Relaxed structures from a DFT study of a neutral P atom on N's site in clean InN(10-10)

They can include metastable forms and reference structures, such as a clean host or a free molecule. Learned potentials proposed many of the starting structures, and made any amorphous part.

A slab (H16In80N79P), relaxed in r2SCAN+rVV10 with the first 48 atoms held:
176
Lattice="14.1508 0 0 0 11.4112 0 0 0 27.5" pbc="T T F"
H 0 5.147 6
H 3.538 5.147 6
H 7.075 5.147 6
H 10.613 5.147 6
H 0 10.852 6
H 3.538 10.852 6
H 7.075 10.852 6
H 10.613 10.852 6
H 0 2.487 6.701
H 3.538 2.487 6.701
H 7.075 2.487 6.701
H 10.613 2.487 6.701
H 0 8.193 6.701
H 3.538 8.193 6.701
H 7.075 8.193 6.701
H 10.613 8.193 6.701
In 0 0 7.658
In 3.538 0 7.658
In 7.075 0 7.658
In 10.613 0 7.658
N 0 2.165 7.658
N 3.538 2.165 7.658
N 7.075 2.165 7.658
N 10.613 2.165 7.658
In 0 5.706 7.658
In 3.538 5.706 7.658
In 7.075 5.706 7.658
In 10.613 5.706 7.658
N 0 7.87 7.658
N 3.538 7.87 7.658
N 7.075 7.87 7.658
N 10.613 7.87 7.658
In 1.769 2.853 8.68
In 5.307 2.853 8.68
In 8.844 2.853 8.68
In 12.382 2.853 8.68
N 1.769 5.018 8.68
N 5.307 5.018 8.68
N 8.844 5.018 8.68
N 12.382 5.018 8.68
In 1.769 8.558 8.68
In 5.307 8.558 8.68
In 8.844 8.558 8.68
In 12.382 8.558 8.68
N 1.769 10.723 8.68
N 5.307 10.723 8.68
N 8.844 10.723 8.68
N 12.382 10.723 8.68
N 1.769 2.14 10.702
N 5.307 2.141 10.703
N 8.844 2.14 10.702
N 12.382 2.141 10.704
In 1.77 5.671 10.721
In 5.307 5.671 10.721
In 8.843 5.671 10.721
In 12.382 5.67 10.723
N 1.769 7.845 10.702
N 5.307 7.845 10.702
N 8.844 7.845 10.702
N 12.382 7.844 10.702
In 1.769 11.377 10.72
In 5.307 11.378 10.72
In 8.844 11.377 10.72
In 12.382 11.378 10.72
In 0.001 2.831 11.738
In 3.538 2.831 11.738
In 7.075 2.831 11.738
In 10.612 2.831 11.738
In 0 8.535 11.736
In 3.538 8.536 11.736
In 7.075 8.536 11.736
In 10.613 8.535 11.736
N 0.003 4.994 11.757
N 3.539 4.994 11.759
N 7.074 4.994 11.759
N 10.611 4.994 11.757
N 0 10.699 11.753
N 3.538 10.699 11.753
N 7.075 10.699 11.753
N 10.613 10.699 11.753
N 0.004 2.139 13.78
N 3.538 2.139 13.779
N 7.074 2.139 13.779
N 10.609 2.139 13.78
In 0.006 5.676 13.799
In 3.54 5.678 13.8
In 7.073 5.678 13.8
In 10.607 5.676 13.799
N 0.002 7.842 13.776
N 3.538 7.844 13.776
N 7.075 7.844 13.777
N 10.612 7.843 13.776
In 0.001 11.383 13.793
In 3.537 11.383 13.793
In 7.076 11.383 13.793
In 10.612 11.383 13.793
In 1.772 2.833 14.799
In 5.306 2.833 14.795
In 8.841 2.833 14.799
In 12.382 2.831 14.791
N 1.776 4.995 14.829
N 5.307 4.996 14.831
N 8.837 4.995 14.83
N 12.382 4.991 14.805
In 1.769 8.537 14.793
In 5.306 8.539 14.791
In 8.844 8.537 14.793
In 12.382 8.538 14.788
N 1.769 10.699 14.815
N 5.307 10.701 14.812
N 8.844 10.699 14.815
N 12.382 10.699 14.812
N 1.777 2.141 16.849
N 5.307 2.137 16.841
N 8.836 2.141 16.848
N 12.382 2.132 16.837
N 1.771 7.834 16.839
N 5.307 7.841 16.838
N 8.843 7.834 16.839
N 12.382 7.84 16.834
In 1.779 5.666 16.889
In 5.306 5.676 16.886
In 8.834 5.666 16.889
In 12.382 5.67 16.857
In 1.768 11.38 16.869
In 5.307 11.378 16.866
In 8.846 11.38 16.869
In 12.382 11.374 16.868
In -0.001 2.846 17.82
In 3.548 2.842 17.839
In 7.065 2.842 17.839
In 10.614 2.846 17.82
In 0 8.551 17.815
In 3.537 8.556 17.815
In 7.076 8.556 17.815
In 10.613 8.551 17.815
N 3.552 5.002 17.932
N 7.061 5.002 17.931
N 10.618 4.999 17.871
N 14.147 4.999 17.872
N 0.001 10.705 17.879
N 3.538 10.708 17.874
N 7.076 10.708 17.874
N 10.613 10.705 17.879
N 3.55 2.106 19.913
N 7.063 2.106 19.913
N 10.615 2.113 19.903
N 14.149 2.113 19.903
N 3.528 7.833 19.894
N 7.085 7.833 19.894
N 10.619 7.823 19.901
N 14.146 7.823 19.901
In 3.503 5.676 20.038
In 7.11 5.676 20.037
In 10.636 5.668 19.988
In 14.127 5.668 19.989
In 3.533 11.36 19.992
In 7.08 11.36 19.992
In 10.616 11.374 19.999
In 14.148 11.374 19.999
In 1.772 2.988 20.669
In 8.841 2.988 20.669
In 12.382 2.994 20.674
In 1.76 8.706 20.669
In 5.307 8.691 20.68
In 8.853 8.706 20.669
In 12.382 8.708 20.672
In 5.307 2.885 20.809
N 1.723 5.006 20.922
N 8.89 5.006 20.924
N 12.381 5.014 20.95
N 1.765 10.728 20.939
N 5.307 10.72 20.93
N 8.848 10.728 20.939
N 12.382 10.728 20.943
P 5.307 5.148 21.738

A slab (H16In80N79P), relaxed in r2SCAN+rVV10 with the first 48 atoms held:
176
Lattice="14.1508 0 0 0 11.4112 0 0 0 27.5" pbc="T T F"
H 0 5.147 6
H 3.538 5.147 6
H 7.075 5.147 6
H 10.613 5.147 6
H 0 10.852 6
H 3.538 10.852 6
H 7.075 10.852 6
H 10.613 10.852 6
H 0 2.487 6.701
H 3.538 2.487 6.701
H 7.075 2.487 6.701
H 10.613 2.487 6.701
H 0 8.193 6.701
H 3.538 8.193 6.701
H 7.075 8.193 6.701
H 10.613 8.193 6.701
In 0 0 7.658
In 3.538 0 7.658
In 7.075 0 7.658
In 10.613 0 7.658
N 0 2.165 7.658
N 3.538 2.165 7.658
N 7.075 2.165 7.658
N 10.613 2.165 7.658
In 0 5.706 7.658
In 3.538 5.706 7.658
In 7.075 5.706 7.658
In 10.613 5.706 7.658
N 0 7.87 7.658
N 3.538 7.87 7.658
N 7.075 7.87 7.658
N 10.613 7.87 7.658
In 1.769 2.853 8.68
In 5.307 2.853 8.68
In 8.844 2.853 8.68
In 12.382 2.853 8.68
N 1.769 5.018 8.68
N 5.307 5.018 8.68
N 8.844 5.018 8.68
N 12.382 5.018 8.68
In 1.769 8.558 8.68
In 5.307 8.558 8.68
In 8.844 8.558 8.68
In 12.382 8.558 8.68
N 1.769 10.723 8.68
N 5.307 10.723 8.68
N 8.844 10.723 8.68
N 12.382 10.723 8.68
N 1.77 2.14 10.702
N 5.306 2.14 10.702
N 8.845 2.14 10.703
N 12.382 2.14 10.703
In 1.77 5.671 10.72
In 5.306 5.671 10.72
In 8.844 5.671 10.719
In 12.382 5.671 10.719
N 1.77 7.846 10.702
N 5.306 7.846 10.702
N 8.844 7.846 10.701
N 12.383 7.846 10.701
In 1.77 11.377 10.722
In 5.306 11.377 10.722
In 8.843 11.377 10.723
In 12.383 11.377 10.723
In 0.001 2.829 11.737
In 3.538 2.829 11.74
In 7.075 2.829 11.737
In 10.613 2.828 11.741
N 10.613 4.991 11.749
In 0.001 8.538 11.734
In 3.538 8.536 11.738
In 7.075 8.538 11.734
In 10.613 8.539 11.732
N 0 4.992 11.751
N 3.538 4.992 11.754
N 7.075 4.992 11.751
N 0.001 10.701 11.76
N 3.538 10.7 11.761
N 7.074 10.701 11.76
N 10.613 10.703 11.76
N 0.002 2.137 13.778
N 3.538 2.137 13.781
N 7.073 2.137 13.778
N 10.613 2.14 13.786
In 0.001 5.678 13.789
In 3.538 5.676 13.794
In 7.074 5.678 13.789
In 10.613 5.678 13.786
N 0 7.845 13.773
N 3.538 7.843 13.779
N 7.075 7.845 13.773
N 10.613 7.844 13.769
In 0.005 11.382 13.804
In 3.538 11.381 13.804
In 7.071 11.382 13.804
In 10.613 11.385 13.803
In 1.768 2.827 14.799
In 5.307 2.827 14.799
In 8.838 2.83 14.798
In 12.389 2.83 14.798
N 1.768 4.99 14.811
N 5.308 4.99 14.811
N 8.845 4.992 14.805
N 12.381 4.992 14.805
In 1.768 8.54 14.792
In 5.308 8.54 14.792
In 8.846 8.542 14.784
In 12.38 8.542 14.784
N 1.771 10.702 14.836
N 5.304 10.702 14.836
N 8.842 10.704 14.826
N 12.385 10.704 14.826
N 1.777 2.131 16.846
N 5.298 2.131 16.846
N 8.834 2.139 16.849
N 12.392 2.139 16.849
N 1.75 7.834 16.835
N 5.325 7.834 16.835
N 8.843 7.842 16.827
N 12.383 7.842 16.826
In 1.756 5.669 16.861
In 5.32 5.669 16.861
In 8.847 5.673 16.854
In 12.38 5.673 16.854
In 1.788 11.371 16.902
In 5.288 11.371 16.902
In 8.841 11.382 16.885
In 12.386 11.382 16.885
In 3.538 2.862 17.83
In 10.613 2.865 17.798
In 3.538 8.508 17.808
In 10.613 8.541 17.814
In 7.084 8.592 17.804
In 14.142 8.592 17.804
In 0.016 2.814 17.859
In 7.06 2.814 17.859
N 3.538 5.012 17.863
N 7.084 4.969 17.86
N 10.613 5.019 17.887
N 14.143 4.969 17.86
N 0.006 10.744 17.919
N 3.538 10.654 17.916
N 7.07 10.744 17.919
N 10.613 10.695 17.881
N 7.173 7.823 19.846
N 14.053 7.823 19.846
N 10.613 2.102 19.862
In 7.176 5.702 19.925
In 14.05 5.702 19.925
N 3.538 7.775 19.874
N 10.613 7.839 19.914
N 7.092 2.129 19.976
N 14.135 2.128 19.976
In 3.538 5.627 19.974
In 10.613 5.687 20.016
In 10.613 11.376 19.99
In 3.538 11.014 20.116
In 0.057 11.36 20.073
In 7.018 11.36 20.073
P 3.538 2.066 20.272
In 8.893 2.977 20.673
In 12.333 2.977 20.673
In 1.715 8.457 20.716
In 5.36 8.457 20.716
In 8.864 8.756 20.682
In 12.362 8.756 20.682
In 1.515 3.236 20.946
In 5.56 3.236 20.946
N 8.862 4.997 20.961
N 12.365 4.997 20.96
N 1.697 5.273 20.971
N 5.379 5.272 20.971
N 1.722 10.481 21.006
N 5.353 10.481 21.006
N 8.844 10.773 20.96
N 12.382 10.773 20.96

A slab (H16In80N79P), relaxed in r2SCAN+rVV10 with the first 48 atoms held:
176
Lattice="14.1508 0 0 0 11.4112 0 0 0 27.5" pbc="T T F"
H 0 5.147 6
H 3.538 5.147 6
H 7.075 5.147 6
H 10.613 5.147 6
H 0 10.852 6
H 3.538 10.852 6
H 7.075 10.852 6
H 10.613 10.852 6
H 0 2.487 6.701
H 3.538 2.487 6.701
H 7.075 2.487 6.701
H 10.613 2.487 6.701
H 0 8.193 6.701
H 3.538 8.193 6.701
H 7.075 8.193 6.701
H 10.613 8.193 6.701
In 0 0 7.658
In 3.538 0 7.658
In 7.075 0 7.658
In 10.613 0 7.658
N 0 2.165 7.658
N 3.538 2.165 7.658
N 7.075 2.165 7.658
N 10.613 2.165 7.658
In 0 5.706 7.658
In 3.538 5.706 7.658
In 7.075 5.706 7.658
In 10.613 5.706 7.658
N 0 7.87 7.658
N 3.538 7.87 7.658
N 7.075 7.87 7.658
N 10.613 7.87 7.658
In 1.769 2.853 8.68
In 5.307 2.853 8.68
In 8.844 2.853 8.68
In 12.382 2.853 8.68
N 1.769 5.018 8.68
N 5.307 5.018 8.68
N 8.844 5.018 8.68
N 12.382 5.018 8.68
In 1.769 8.558 8.68
In 5.307 8.558 8.68
In 8.844 8.558 8.68
In 12.382 8.558 8.68
N 1.769 10.723 8.68
N 5.307 10.723 8.68
N 8.844 10.723 8.68
N 12.382 10.723 8.68
N 1.771 2.14 10.704
N 5.304 2.14 10.704
N 8.846 2.14 10.702
N 12.38 2.14 10.702
In 1.771 5.672 10.721
In 5.305 5.672 10.721
In 8.851 5.674 10.715
In 12.375 5.674 10.715
N 1.768 7.847 10.704
N 5.307 7.847 10.704
N 8.847 7.849 10.704
N 12.38 7.849 10.704
In 1.77 11.377 10.722
In 5.306 11.377 10.722
In 8.846 11.377 10.721
In 12.38 11.377 10.721
In 0 2.827 11.737
In 3.538 2.834 11.742
In 7.076 2.827 11.737
In 10.613 2.83 11.741
N 7.083 4.989 11.733
N 14.144 4.989 11.733
In 3.538 8.534 11.741
In 7.077 8.541 11.737
In 10.613 8.539 11.744
In 14.149 8.541 11.737
N 3.538 4.997 11.761
N 10.613 4.994 11.758
N -0.001 10.703 11.757
N 3.538 10.698 11.759
N 7.076 10.703 11.757
N 10.613 10.702 11.761
N 3.538 2.148 13.787
N 7.078 2.142 13.781
N 10.613 2.139 13.783
N 14.148 2.142 13.781
In 3.538 5.667 13.809
In 7.103 5.676 13.763
In 10.613 5.68 13.799
In 14.124 5.676 13.763
N 3.538 7.833 13.783
N 7.08 7.843 13.779
N 10.613 7.847 13.786
N 14.147 7.843 13.779
In 3.538 11.393 13.797
In 7.079 11.388 13.799
In 10.613 11.383 13.803
In 14.147 11.388 13.799
In 1.765 2.819 14.814
In 5.31 2.819 14.814
In 8.846 2.834 14.802
In 12.381 2.834 14.802
N 1.734 4.986 14.78
N 5.341 4.986 14.78
N 8.848 4.998 14.827
N 12.378 4.998 14.827
In 1.769 8.547 14.784
In 5.306 8.547 14.784
In 8.843 8.539 14.805
In 12.383 8.539 14.805
N 1.769 10.7 14.808
N 5.306 10.7 14.808
N 8.843 10.701 14.827
N 12.383 10.701 14.827
N 1.741 2.046 16.836
N 5.335 2.046 16.835
N 8.843 2.14 16.85
N 12.383 2.14 16.85
In 1.6 5.739 16.79
In 5.475 5.739 16.79
N 1.74 7.901 16.847
N 5.335 7.901 16.847
In 8.877 5.671 16.889
In 12.35 5.671 16.889
N 8.851 7.841 16.854
N 12.375 7.841 16.854
In 1.761 11.291 16.886
In 5.314 11.291 16.886
In 8.845 11.385 16.882
In 12.381 11.385 16.883
In 3.538 2.605 17.844
In 0.011 2.844 17.828
In 7.064 2.844 17.828
In 10.613 2.841 17.836
In 10.613 8.569 17.836
N 7.131 5 17.922
N 10.613 4.991 17.914
N 14.095 5 17.922
In 3.538 8.462 17.903
In 7.1 8.563 17.86
In 14.126 8.563 17.86
N 3.538 10.652 17.936
N 7.095 10.708 17.92
N 10.613 10.72 17.899
N 14.131 10.708 17.92
P 3.538 5.054 18.109
N 10.613 2.127 19.928
N 0.009 2.152 19.92
N 7.066 2.152 19.92
N 0.009 7.822 19.945
N 7.066 7.822 19.945
N 10.613 7.836 19.921
In 7.086 0 20.026
In 14.14 0 20.026
N 3.538 2.07 19.988
In 10.613 5.682 20.025
In 10.613 11.384 20.024
In 0.026 5.666 20.054
In 7.049 5.666 20.054
N 3.538 7.873 20.085
In 3.538 11.341 20.071
In 3.538 5.763 20.56
In 1.784 3.008 20.714
In 5.291 3.008 20.714
In 8.844 3.023 20.685
In 12.382 3.023 20.685
In 8.845 8.709 20.695
In 12.381 8.709 20.695
In 1.731 8.759 20.749
In 5.345 8.759 20.75
N 8.845 5.041 20.964
N 12.382 5.041 20.963
N 8.846 10.732 20.958
N 12.381 10.732 20.958
N 1.741 10.776 21.004
N 5.334 10.776 21.004
N 1.688 4.997 21.198
N 5.388 4.997 21.198

A slab (H16In80N79P), relaxed in r2SCAN+rVV10 with the first 48 atoms held:
176
Lattice="14.1508 0 0 0 11.4112 0 0 0 27.5" pbc="T T F"
H 0 5.147 6
H 3.538 5.147 6
H 7.075 5.147 6
H 10.613 5.147 6
H 0 10.852 6
H 3.538 10.852 6
H 7.075 10.852 6
H 10.613 10.852 6
H 0 2.487 6.701
H 3.538 2.487 6.701
H 7.075 2.487 6.701
H 10.613 2.487 6.701
H 0 8.193 6.701
H 3.538 8.193 6.701
H 7.075 8.193 6.701
H 10.613 8.193 6.701
In 0 0 7.658
In 3.538 0 7.658
In 7.075 0 7.658
In 10.613 0 7.658
N 0 2.165 7.658
N 3.538 2.165 7.658
N 7.075 2.165 7.658
N 10.613 2.165 7.658
In 0 5.706 7.658
In 3.538 5.706 7.658
In 7.075 5.706 7.658
In 10.613 5.706 7.658
N 0 7.87 7.658
N 3.538 7.87 7.658
N 7.075 7.87 7.658
N 10.613 7.87 7.658
In 1.769 2.853 8.68
In 5.307 2.853 8.68
In 8.844 2.853 8.68
In 12.382 2.853 8.68
N 1.769 5.018 8.68
N 5.307 5.018 8.68
N 8.844 5.018 8.68
N 12.382 5.018 8.68
In 1.769 8.558 8.68
In 5.307 8.558 8.68
In 8.844 8.558 8.68
In 12.382 8.558 8.68
N 1.769 10.723 8.68
N 5.307 10.723 8.68
N 8.844 10.723 8.68
N 12.382 10.723 8.68
N 1.746 2.131 10.69
N 5.307 2.139 10.698
N 8.868 2.131 10.69
N 12.382 2.141 10.706
In 1.763 5.676 10.719
In 5.307 5.672 10.723
In 8.85 5.676 10.719
In 12.382 5.67 10.723
N 1.765 7.849 10.704
N 5.307 7.846 10.706
N 8.848 7.849 10.704
N 12.382 7.845 10.704
In 1.765 11.37 10.725
In 5.307 11.374 10.723
In 8.848 11.37 10.725
In 12.382 11.377 10.725
In 3.514 2.826 11.697
In 7.1 2.826 11.697
In 10.618 2.829 11.749
In 14.146 2.829 11.749
N 3.533 4.99 11.749
N 7.08 4.99 11.749
In 3.535 8.541 11.738
In 7.078 8.541 11.738
In 10.616 8.535 11.746
In 14.148 8.535 11.746
N -0.001 4.994 11.763
N 10.614 4.994 11.763
N 3.537 10.702 11.761
N 7.077 10.702 11.761
N 10.615 10.698 11.767
N 14.149 10.698 11.767
N 3.507 2.131 13.727
N 7.107 2.131 13.727
N -0.001 2.141 13.793
N 10.614 2.141 13.793
In 3.507 5.684 13.787
In 7.107 5.685 13.787
In 10.616 5.673 13.807
In 14.148 5.673 13.807
N -0.001 7.842 13.789
N 3.512 7.84 13.775
N 7.102 7.84 13.775
N 10.614 7.842 13.789
In 0 11.386 13.81
In 3.552 11.372 13.812
In 7.061 11.372 13.812
In 10.613 11.386 13.81
In 5.307 2.919 14.59
In 1.773 2.814 14.822
In 8.84 2.814 14.822
In 12.382 2.831 14.816
N 1.763 4.977 14.833
N 8.85 4.977 14.833
N 12.382 4.996 14.839
N 5.307 5.064 14.795
In 5.307 8.446 14.791
In 12.382 8.535 14.809
In 1.763 8.553 14.807
In 8.85 8.553 14.807
N 5.307 10.6 14.798
N 1.773 10.716 14.839
N 8.84 10.716 14.839
N 12.382 10.698 14.833
N 1.737 7.836 16.844
N 8.876 7.836 16.844
N 1.699 2.126 16.878
P 5.307 2.103 16.9
N 8.914 2.126 16.878
N 12.382 2.124 16.858
In 5.307 5.606 16.907
In 1.73 5.681 16.878
In 8.884 5.681 16.878
In 12.382 5.676 16.896
N 5.307 7.8 16.87
N 12.382 7.844 16.861
In 5.307 11.06 16.909
In 1.78 11.363 16.909
In 8.834 11.363 16.909
In 12.382 11.37 16.892
In 10.655 2.843 17.877
In 14.109 2.843 17.877
N 10.625 4.996 17.923
N 14.139 4.996 17.923
In 3.51 8.437 17.876
In 7.103 8.437 17.876
In 10.62 8.564 17.85
In 14.144 8.564 17.85
N 3.494 10.586 17.94
N 7.119 10.586 17.94
N 10.616 10.714 17.919
N 14.148 10.714 17.919
In 3.315 2.955 17.999
In 7.298 2.955 17.999
N 3.49 5.093 17.955
N 7.123 5.093 17.955
N 0.003 7.825 19.934
N 10.61 7.825 19.934
N 3.464 2.119 20.034
N 7.149 2.119 20.034
N 10.624 2.122 19.972
N 14.14 2.122 19.972
In -0.001 5.674 20.037
In 10.614 5.674 20.037
N 3.539 7.815 19.996
N 7.075 7.815 19.996
In 3.516 11.371 20.02
In 7.097 11.371 20.02
In 10.619 11.376 20.043
In 14.145 11.376 20.043
In 3.534 5.669 20.106
In 7.079 5.669 20.106
In 5.307 2.942 20.688
In 12.382 3.011 20.744
In 1.761 8.713 20.721
In 5.307 8.741 20.706
In 8.852 8.713 20.721
In 12.382 8.7 20.704
In 1.719 2.996 20.839
In 8.895 2.996 20.839
N 5.307 10.766 20.947
N 1.748 5.028 21.015
N 5.306 4.961 20.975
N 8.865 5.029 21.015
N 12.382 5.036 20.986
N 1.759 10.733 20.993
N 8.854 10.733 20.993
N 12.382 10.719 20.985

A slab (H16In80N79P), relaxed in r2SCAN+rVV10 with the first 48 atoms held:
176
Lattice="14.1508 0 0 0 11.4112 0 0 0 27.5" pbc="T T F"
H 0 5.147 6
H 3.538 5.147 6
H 7.075 5.147 6
H 10.613 5.147 6
H 0 10.852 6
H 3.538 10.852 6
H 7.075 10.852 6
H 10.613 10.852 6
H 0 2.487 6.701
H 3.538 2.487 6.701
H 7.075 2.487 6.701
H 10.613 2.487 6.701
H 0 8.193 6.701
H 3.538 8.193 6.701
H 7.075 8.193 6.701
H 10.613 8.193 6.701
In 0 0 7.658
In 3.538 0 7.658
In 7.075 0 7.658
In 10.613 0 7.658
N 0 2.165 7.658
N 3.538 2.165 7.658
N 7.075 2.165 7.658
N 10.613 2.165 7.658
In 0 5.706 7.658
In 3.538 5.706 7.658
In 7.075 5.706 7.658
In 10.613 5.706 7.658
N 0 7.87 7.658
N 3.538 7.87 7.658
N 7.075 7.87 7.658
N 10.613 7.87 7.658
In 1.769 2.853 8.68
In 5.307 2.853 8.68
In 8.844 2.853 8.68
In 12.382 2.853 8.68
N 1.769 5.018 8.68
N 5.307 5.018 8.68
N 8.844 5.018 8.68
N 12.382 5.018 8.68
In 1.769 8.558 8.68
In 5.307 8.558 8.68
In 8.844 8.558 8.68
In 12.382 8.558 8.68
N 1.769 10.723 8.68
N 5.307 10.723 8.68
N 8.844 10.723 8.68
N 12.382 10.723 8.68
N 1.74 2.126 10.675
N 5.335 2.126 10.675
N 8.845 2.143 10.708
N 12.381 2.143 10.708
In 1.737 5.682 10.718
In 5.338 5.682 10.718
In 8.847 5.667 10.725
In 12.379 5.667 10.725
N 1.741 7.843 10.7
N 5.334 7.843 10.7
N 8.846 7.844 10.706
N 12.381 7.844 10.706
In 1.783 11.357 10.734
In 5.293 11.357 10.734
In 8.844 11.38 10.726
In 12.382 11.38 10.726
In 3.538 2.919 11.552
In 10.613 2.828 11.749
N 3.538 5.068 11.737
In 3.538 8.439 11.735
In 10.613 8.533 11.747
N 3.538 10.592 11.734
In 7.077 2.812 11.768
In 14.149 2.812 11.768
N 7.083 4.977 11.772
N 10.613 4.995 11.773
N 14.143 4.977 11.772
In 7.086 8.55 11.75
In 14.14 8.55 11.75
N 0.001 10.715 11.776
N 7.074 10.715 11.776
N 10.613 10.698 11.765
P 3.538 2.106 13.842
N 7.153 2.129 13.817
N 10.613 2.125 13.786
N 14.073 2.129 13.817
In 3.538 5.613 13.833
In 7.115 5.685 13.804
In 10.613 5.683 13.816
In 14.111 5.685 13.804
N 3.538 7.806 13.81
N 7.107 7.839 13.783
N 10.613 7.849 13.795
N 14.12 7.839 13.783
In 3.538 11.068 13.828
In 0.007 11.37 13.831
In 7.069 11.37 13.831
In 10.613 11.373 13.811
In 8.896 2.828 14.845
In 12.331 2.828 14.846
In 1.739 8.438 14.844
In 5.336 8.438 14.844
In 8.853 8.544 14.827
In 12.373 8.544 14.827
N 8.86 4.99 14.857
N 12.367 4.99 14.857
N 1.72 5.071 14.881
N 5.355 5.071 14.881
N 1.724 10.591 14.875
N 5.352 10.591 14.875
N 8.85 10.702 14.851
N 12.376 10.702 14.851
In 1.546 2.925 14.969
In 5.53 2.925 14.969
N 8.858 2.134 16.898
N 12.368 2.134 16.898
In 8.848 5.67 16.914
In 12.378 5.67 16.914
N 1.763 7.834 16.916
N 5.312 7.834 16.916
N 8.846 7.84 16.875
N 12.381 7.84 16.875
In 1.757 11.365 16.899
In 5.319 11.365 16.899
In 8.85 11.373 16.911
In 12.376 11.373 16.912
N 1.713 2.128 16.965
N 5.362 2.128 16.965
In 1.758 5.676 16.96
In 5.317 5.676 16.96
In 3.538 2.828 17.86
In 7.122 2.841 17.942
In 10.613 2.849 17.9
In 14.105 2.841 17.941
N 3.538 4.982 17.932
N 10.613 5.004 17.938
In 3.538 8.568 17.865
In 7.087 8.56 17.873
In 10.613 8.552 17.864
In 14.139 8.56 17.873
N 3.538 10.723 17.913
N 7.084 10.712 17.937
N 10.613 10.706 17.936
N 14.142 10.712 17.937
N 7.094 4.996 17.951
N 14.132 4.996 17.951
N 3.538 7.821 19.949
N 3.538 2.118 19.96
N 7.095 2.116 20.02
N 10.613 2.122 19.989
N 14.132 2.116 20.02
N 7.081 7.824 19.96
N 10.613 7.824 19.951
N 14.145 7.824 19.96
In 3.538 11.376 20.04
In 3.538 5.666 20.052
In 7.084 5.671 20.069
In 10.613 5.672 20.056
In 14.142 5.671 20.07
In 7.081 11.372 20.062
In 10.613 11.375 20.058
In 14.146 11.372 20.062
In 1.772 2.997 20.731
In 5.304 2.997 20.731
In 1.769 8.702 20.715
In 5.306 8.701 20.715
In 8.849 8.704 20.728
In 12.378 8.704 20.728
In 8.856 3.005 20.782
In 12.371 3.005 20.782
N 1.769 5.021 20.989
N 5.307 5.021 20.988
N 8.852 5.032 21.015
N 12.374 5.031 21.015
N 1.772 10.723 20.98
N 5.303 10.723 20.98
N 8.848 10.724 21.002
N 12.378 10.724 21.002
